Simulation summary

spinel Ge3N4, neutral Ge vacancy defect (4-fold site), 28-atom cell, N-rich | PBEsol (remark: doubtful) | formation energy 7.88 eV